DFT results

Zn2HgSSe2 in Cmc21
functional: hybrid DFT (HSE06)
electron effective mass m*: 0.12 m_0